DFT results

(0001)-oriented GeO3Zn ilmenite surface by DFT-r2SCAN => surface formation energy 0.62 J/m^2
(100)-oriented Ba7O24Ti8 surface (space group Pm-3m, cubic) by r2SCAN+rVV10 => surface formation energy 1.06 J/m^2
(20-1)-oriented Cu4Li3O8 surface (space group P-1, triclinic) by DFT-r2SCAN => surface formation energy 0.26 J/m^2
(112)-oriented SiTcTi surface (space group Pnma, orthorhombic) by DFT-r2SCAN => surface formation energy 2.24 J/m^2
(001)-oriented AgHf2HgZr4 surface (space group Pmmm, orthorhombic) by r2SCAN+rVV10 => surface formation energy 2.11 J/m^2
(021)-oriented MoN4Ti3 surface (space group Cmmm, orthorhombic) by DFT-r2SCAN => surface formation energy 1.33 J/m^2
K2MoTe2 (space group Cmce), (110) surface by DFT-r2SCAN (remark: perhaps lowered by a distortion) => surface formation energy 0.20 J/m^2
Sb3Te2S2 (space group C2/m), (401) surface by r2SCAN+rVV10 => surface formation energy 0.27 J/m^2
(10-11)-oriented IrOs3Y2 surface (space group R-3m, rhombohedral) by DFT-r2SCAN => surface formation energy 2.28 J/m^2
ZrCo2Al5 (space group I4/mmm), (114) surface by DFT-r2SCAN => surface formation energy 1.91 J/m^2
Cs6Ga12Ge13Si4Sb5 (space group F-43m), (100) surface by r2SCAN+rVV10 (remark: perhaps lowered by a distortion) => surface formation energy 0.65 J/m^2
(0001)-oriented Ge3La surface (space group R-3m, rhombohedral) by DFT-r2SCAN => surface formation energy 0.49 J/m^2